Ag7Au2 [P-31m], (0001) surface by the study of adsorption in HSE06+D4 (starting from r²SCAN's structures) → HSE06-D4 adsorption energy of OH 0.47 eV, HSE06+D4 adsorption energy of oxygen 2.56 eV, HSE06-D4 adsorption energy of O relative to that of OH 2.09 eV
PbBi4Si5O18(010) surface [#6], slab: large by the study of adsorption in HSE06+D4 (starting from r²SCAN's structures) → HSE06-D4 adsorption energy of OH 2.32 eV
AgGaV2O7(010) surface [#14], slab: large by the study of adsorption in HSE06+D4 (starting from r²SCAN's structures) → HSE06-D4 adsorption energy of OH 1.80 eV
inverse spinel NiGa2O4(110) surface [#91], slab: large by the study of adsorption in HSE06+D4 (starting from r²SCAN's structures) → HSE06-D4 adsorption energy of OH 0.01 eV
KNb3Mo2O14(0001) surface [#166], slab: large by the study of adsorption in HSE06+D4 (starting from r²SCAN's structures) → HSE06-D4 adsorption energy of OH 2.49 eV
Lu2MnMo2O12(100) surface [#60], slab: large by the study of adsorption in HSE06+D4 (starting from r²SCAN's structures) → HSE06-D4 adsorption energy of OH 2.26 eV